First-principles data

At the PET-MAD-S 1.6 (machine-learned potential) level, ZnSc2O4 [Fd-3m] shows a Voigt–Reuss–Hill shear modulus of 80.08 GPa, an isotropic Young's modulus in the Voigt–Reuss–Hill (VRH) scheme of 206.4 GPa, a single-crystal elastic constant C11 of 243.8 GPa, a single-crystal elastic constant C12 of 122.5 GPa, a single-crystal elastic constant C44 of 96.45 GPa and a Poisson's ratio νH in the Hill approximation of 0.289.
According to MACE-MPA-0 (machine-learned potential), Zn2SnSiAs4 [I-42m] (at 1 GPa) has a V/N of 23.8 Å³/atom.
At the DFT (PBEsol) level, strontium carbonate [R3m] (-0.75% biaxial strain in the (11-20) plane) shows an energy difference ΔE with respect to the unstrained lattice of 0.644 meV per atom and an average in-plane normal stress (+ tensile, − compressive) of -0.885 GPa.
At the MS1 level, sodalite-type Mg4P6N12S shows a formation energy per atom of -0.95 eV atom⁻¹.